## La/Al co-doped SrTiO₃ perovskite (3 La replacing Sr and 3 Al replacing Ti per 8 f.u.), single stress-free SQS cell, P1, axes a_pc ≤ b_pc ≤ c_pc
r²SCAN+rVV10 results
remark: not checked against measurements; omits the quantum motion that keeps real SrTiO3 non-polar; includes local shifts around the defects
average Ti polar off-centering along a: 0.003 angstrom
mean polar off-centring of titanium along the b axis: 0.005 angstrom
average Ti polar off-centering along c: 0.021 angstrom
P_ionic from formal oxidation states: 0.4 μC cm⁻²

## gas-phase reaction AlHMe2 + HF → AlHMeF + CH4
r²SCAN-D4//PBE0-D3(BJ) results
ΔrH(298 K): -196.8 kJ mol⁻¹

## charge-compensated Sr-doped tetragonal ZrO₂ (P42/nmc) with Sr on 3.12% of cation sites and vacancies on 1.56% of O sites, -3% biaxial strain relative to the polar phase's (111) plane, lowest-energy orientation for this phase, one Zr₃₁SrO₆₃ SQS cell
r²SCAN+rVV10 results
remark: not checked against measurements; the tetragonal cell is distorted, and is tetragonal only on average
shortest cell edge in the pseudocubic setting: 5.125 angstrom
pseudocubic lattice parameter b_pc, with a_pc ≤ b_pc ≤ c_pc: 5.129 angstrom
pseudocubic long-axis length: 5.274 angstrom

## GaN (wurtzite), Sc content 8.33% of cation sites, (0001) thin film, in-plane biaxial strain -3%, one Ga₄₄Sc₄N₄₈ quasirandom supercell, homogeneous ferroelectric switching along the path through the planar h-BN-like configuration
r2SCAN results
switched charge density along c divided by two (P_s): 142.7 μC cm⁻²